Within ωB97X-D3(BJ), gaseous TeH (name: tellurium monohydride) is found to have a Hirshfeld charge q(Te) of 0.00 e, a Hirshfeld charge q(H) of 0.00 e, an integrated spin density on the Te atom (Hirshfeld partitioning) of 0.98 and an integrated spin density on the H atom (Hirshfeld partitioning) of 0.02.

A Zn atom (bonded to 4 O; to 5 O without the defect; 3.64 Å from the defect) at an O vacancy (charge 0; the missing O was bonded to 3 In and 2 Zn; nearest metals In at 1.5 Å, Zn at 2.2 Å, Zn at 2.3 Å, In at 2.6 Å and In at 2.6 Å) in amorphous In-Zn oxide (In:Zn = 1:5) was studied in LAK on r2SCAN geometries (remark: such values missed their lab check; a learned potential made the glass), where its ⁶⁷Zn C_Q equals 27.3 MHz.

Within RPBE//r2SCAN+rVV10, ethanethiol adsorbed on clean TiN(100) surface (surface cell area 1.16 nm²) (remark: not checked against measurements) is found to have an energy change on adsorption of the intact molecule (negative if bound) of 0.04 eV.

Mo((CH3)3CN)(N(CH3)2)2 adsorbed on Mo(111) was studied in RPBE//rev-vdW-DF2 (remark: the same calculation in rev-vdW-DF2 missed its lab check), where its formation energy referenced to solid Mo and gas-phase CH4, NH3 and H2 equals 6.59 eV.

Within RPBE at r2SCAN's lattice, the Al_Si-C_Si associate in beta-Si3N4 [P63/m] (charge 0, C1 symmetry, local vibrational mode: the 3rd highest of 3, mostly of atoms other than the defect's C, in a phonon gap) (remark: its lab check passed, but had no case like this; may lie within the host's longitudinal optical band) is found to have a harmonic vibrational frequency of 764 cm-1.

Within HSE06 on r2SCAN geometries, an In atom (bonded to 5 O; 3.66 Å from the defect) at an O vacancy holding two H (charge 0; as two H on metals; the missing O was bonded to 2 In and 2 Zn; nearest metals In at 2.0 Å, Zn at 2.2 Å, In at 2.3 Å, Zn at 2.5 Å and Zn at 3.5 Å) in amorphous InGaZnO4 of low density (5.53 g/cm³) (remark: such values missed their lab check, which had only other elements; a learned potential made the glass) is found to have a ¹¹⁵In NQCC (C_Q) of 245 MHz.

The band of the twist of SiH2 bonded to Ge and Si (mixed with the wag of SiH2 bonded to Ge and Si; one mode per cell) at the reacting site after the step Si2H6(g) → Si2H5* + H* (at the two atoms of one dimer (bare Si and bare Ge)) on bare Si(001)-2×1 (2.4 nm² surface cell) was studied in rev-vdW-DF2 (remark: not checked against measurements; the product may have lower forms), where its per-cell infrared absorption intensity for light polarized normal to the surface equals 0.3 km/mol.

Within RPBE//rev-vdW-DF2, the IrAl(110) surface reaction AlH(N(CH3)3) → Al(N(CH3)3) + H (Al/Ir termination, all species adsorbed) (remark: a bond is so stretched that an adsorbate may be little more than its pieces) is found to have an activation barrier relative to the adsorbed reactant of 0.05 eV.

the gas-phase protolysis SiH2I2 + HCOOH → SiHI2OCHO + H2 was studied in transition-state theory with Eckart tunneling on ωB97M-V//ωB97X-D3(BJ) (remark: this method missed its lab check on rates), where its log10 of the ratio of reaction rate to collision rate at 100 °C in the high-pressure limit equals -18.3, its log10 of the ratio of reaction rate to collision rate at 200 °C in the high-pressure limit equals -15.7, its log10 of the ratio of reaction rate to collision rate at 300 °C in the high-pressure limit equals -14.0 and its log10 of the ratio of reaction rate to collision rate at 400 °C in the high-pressure limit equals -12.8.

Interstitial He at the coherent twin boundary on (111) in C [Fd-3m] (q = 0) was studied in r2SCAN (remark: not checked against measurements), where its minimum segregation energy over the fault sites (E_seg < 0 when bound) equals -1.464 eV.

Within HSE06 ΔSCF on r2SCAN+rVV10 geometries, a C atom (in a molecule with no bond to the surface; bonded to 2 H and 2 C; one of 4 alike) of intact adsorbed HexSH on α-cristobalite SiO2(101) with 4.9 single silanols per nm² (coverage 0.61 per nm²) (remark: its lab check passed, but had no case like this) is found to have a C 1s core ionization energy (relative to the vacuum level of the surface with no adsorbate, calibrated using one experimental peak) of 289.88 eV.

SiHBr adsorbed on Si/Ti-terminated C54-TiSi2(131) (axes a < b < c) was studied in rev-vdW-DF2 (remark: some starts fell apart, so it may be short-lived), where its Bader charge on the adsorbate (net) equals -0.60 e, its Δφ on adsorption at 1.11 nm² per adsorbate equals 0.14 eV and its largest harmonic frequency of the adsorbed species equals 1498 cm-1.

The reaction O-[C4H12NSi]* + Hf(NMe2)4 → O-Hf(NMe2)3* + [C4H12NSi]NMe2 (Hf(NMe2)4 = tetrakis(dimethylamido)hafnium) at a full inhibitor layer of bis(dimethylamino)dimethylsilane (bound by SiMe2(NMe2)2 + H* → SiC4H12N* + C2H7N; 1.8 per nm²) on a-Al2O3 slab with 7.2 surface OH per nm² (surface cell area 1.11 nm²) was studied in rev-vdW-DF2//r2SCAN+rVV10 (remark: not checked against measurements; one patch of a glass that a learned potential made; the slab has a lower form), where its E(adsorbed products) − E(separated reactants) equals 1.01 eV and its overall energy change of reaction from isolated reactants to isolated products equals -0.31 eV.

Within r2SCAN ΔSCF on HSE06 geometries, a Ga atom (bonded to 4 O at 1.84 to 1.88 Å; 6.5 Å into the amorphous In3GaZn2O8 from the interface) in a stack of amorphous HfO2 on amorphous In3GaZn2O8 (remark: atoms' shifts narrowly missed their lab check; one small model of the interface) is found to have a gallium 2p binding energy minus its average over the interior of the amorphous In3GaZn2O8 layer of 0.02 eV.

B on Be's site in wurtzite BeO [P63mc] (charge -1, B relaxed off the site) was studied in HSE06, where its d(B–O) for the 4th closest O atom among the neighbours of B and of its initial site equals 2.66 Å and its radial force constant for the 4th shortest B–O contact (counting O atoms neighbouring B or its unrelaxed site) equals -1.0 eV/Å².

the gas-phase reaction MoOCl4 + SiH(OSiH3)3 → MoH(OSi(OSiH3)3)Cl4 (second reactant: a molecular model of a hydride; surface modeled: silica) was studied in ωB97M-V//ωB97X-D3(BJ) (ωB97X-V for some structures) (remark: not checked against measurements; a species has a lower, rearranged form), where its reaction enthalpy ΔHr (298 K) equals -46.0 kJ mol⁻¹, its ΔG of reaction at 100 °C and 1 bar equals 18.7 kJ mol⁻¹, its ΔG of reaction at 200 °C and 1 bar equals 37.1 kJ mol⁻¹, its ΔG of reaction at 300 °C and 1 bar equals 55.5 kJ mol⁻¹ and its ΔG of reaction at 400 °C and 1 bar equals 73.9 kJ mol⁻¹.